DFT results

Task: estimate the HSE06 hybrid DFT result for triclinic SiTeS in No. 2.
Answer: volume per atom 37.2 Å³ per atom

Q: What does DFT (PBEsol) give for Li2CaGeO4 in I-42m (temperature: 300, grain: 20)?
A: The phonon thermal conductivity κ_ph in the best heat-conducting direction at 300 K (Boltzmann transport, PBEsol functional) is 7.65 W/(m·K), the average lattice thermal conductivity of the isotopically pure crystal at 300 K (BTE, PBEsol) is 6.83 W/(m·K), the τ_4ph⁻¹/τ_tot⁻¹ of heat-carrying modes (300 K, BTE, PBEsol) is 14.5 %, the MFP above which phonons contribute half of κ_L at 300 K from the Boltzmann transport equation with PBEsol is 20.2 nm, the a-axis lattice thermal conductivity at 300 K (BTE, PBEsol) is 7.65 W/(m·K) and the BTE-calculated LTC parallel to the b axis at 300 K using the PBEsol functional is 7.65 W/(m·K).

Q: What does r2SCAN meta-GGA give for monoclinic Zr2NiSi in No. 11?
A: The mass per unit volume is 6.40 g/cm³, the E_hull (compound itself excluded from the hull) is 47 meV per atom, the cohesion energy is 5.90 eV per atom and the total DOS at the Fermi energy is 0.81 per eV per atom.

Task: estimate the HSE06 hybrid DFT result for Li2CaSiO4 in I-42m.
Answer: computed electronic band gap 7.22 eV

Q: What does r2SCAN meta-GGA give for orthorhombic Ti4Fe2As3(122) surface in No. 38?
A: The surface energy is 1.61 J m-2.

Q: What does HSE06 with spin-orbit coupling where it matters, at 300 K give for monoclinic SiS2 in No. 14 (carriers: electrons)?
A: The HSE06 electron DOS mass is 2.08 mₑ.

Task: estimate the r2SCAN meta-GGA result for cubic V3Al2C in No. 213.
Answer: bulk elastic modulus 200 GPa

Q: What does HSEsol give for monoclinic InAlTe3 in No. 9?
A: The volume per atom is 33.3 Å³ per atom.

Task: estimate the r2SCAN meta-GGA result for orthorhombic RhCuB(110) surface in No. 43.
Answer: work function 4.51 eV

Task: estimate the r2SCAN meta-GGA result for tetragonal Y2MgGa2 in No. 127.
Answer: clean-limit London penetration depth (r2SCAN, with any spin-orbit correction) 72 nm, coherence length ξ of the defect-free superconductor from r2SCAN, with any correction for spin-orbit interaction 1778 nm, electron–phonon coupling constant times mean square phonon energy (r2SCAN, including any spin–orbit correction) 110 meV² and r2SCAN logarithmically averaged phonon energy ħω_log, with the spin-orbit coupling correction if any 15.1 meV

Task: estimate the r2SCAN meta-GGA result for tetragonal MgIrIn5 in No. 123.
Answer: volume per atom 22.7 Å³ per atom

Q: What does r2SCAN meta-GGA give for ScGeO in P4/nmm?
A: The formation energy per atom is -2.25 eV per atom.

Q: What does r2SCAN meta-GGA give for orthorhombic Cd3Zr2O7 in No. 36?
A: The formation energy per atom is -2.45 eV per atom.

Q: What does full matrix elements in PBEsol, on HSE06's bands give for MgZn3Te4 in I-42m (carriers: holes)?
A: The hole mobility μ_h (full matrix elements) is 100 cm²/(V s).

Task: estimate the r2SCAN+rVV10 result for cubic Ca3YTi4O12 in No. 229.
Answer: transport spin polarisation P_t (negative for minority spin) 0.00 %, root mean square Fermi velocity 3.80 10⁵ m/s, ħω_p (minimum over directions) 2.59 eV, ρ × λ 28.3 10⁻¹⁶ Ω m², resistivity × electron MFP, best axis 28.3 10⁻¹⁶ Ω m² and worst-axis ρλ product 28.3 10⁻¹⁶ Ω m²

Task: estimate the r2SCAN, with independent particles result for tetragonal SrZn2Ge2 in No. 139.
Answer: k (film, λ = 365 nm) 3.19 and index of refraction of the film at 365 nm 2.59

Task: estimate the Meep, on r2SCAN+U with the gap of HSE06 result for tetragonal CrTiNbO6 in No. 102.
Answer: wire-grid PER at 365 nm 0.8 dB and WGP transmission T (λ = 365 nm) 96 %

Q: What does r2SCAN meta-GGA give for Ti4Ta3Ni in Im-3m?
A: The magnetic moment per atom is 0.00 Bohr magnetons per atom.

Task: estimate the r2SCAN meta-GGA result for tetragonal ZnInAlSe4 in No. 82.
Answer: formation energy per atom -0.88 eV per atom

Task: estimate the r2SCAN meta-GGA result for K2CuP in Cmcm.
Answer: computed E_g^dir 1.39 eV

Task: estimate the Boltzmann equation in r2SCAN result for scheelite-type RbReO4.
Answer: r2SCAN BTE mode-averaged phonon linewidth normalized by frequency at 300 K 11.32 %

Task: estimate the HSE06 hybrid DFT result for NaSi2N3 in Cmc21.
Answer: computed E_g^dir 5.89 eV

Q: What does r2SCAN meta-GGA give for monoclinic Mn2GaGe in No. 4?
A: The bulk elastic modulus is 80 GPa.

Task: estimate the r2SCAN meta-GGA result for DyTh3Pd12 in P-3m1.
Answer: volume per atom 18.1 Å³ per atom

Q: What does HSE06 hybrid DFT give for tetragonal Ba3SnN in No. 123?
A: The volume per atom is 33.9 Å³ per atom.

Task: estimate the r2SCAN meta-GGA result for CaTa2O6 in Pnma.
Answer: magnetic moment per atom 0.00 Bohr magnetons per atom

Q: What does r2SCAN+U+rVV10 give for the (10-14) surface of ZnMnCl4 in R-3m?
A: The surface energy is 0.33 J m-2.

Q: What does r2SCAN, with independent particles give for rhombohedral PaCo12B6 in No. 166?
A: The k (film, λ = 193 nm) is 2.12 and the index of refraction of the film at 193 nm is 1.89.

Task: estimate the r2SCAN meta-GGA result for hexagonal DyFe4Be(10-10) surface in No. 191.
Answer: surface energy 1.95 J m-2

Q: What does HSE06 hybrid DFT give for hexagonal Ra2Mn2Sb2O in No. 194?
A: The computed electronic band gap is 1.42 eV.

Q: What does r2SCAN meta-GGA give for tetragonal Ba2OTe(001) surface in No. 129?
A: The surface energy is 0.21 J m-2.

Task: estimate the r2SCAN meta-GGA result for orthorhombic Y2MnS4 in No. 36.
Answer: magnetic moment per atom 0.00 Bohr magnetons per atom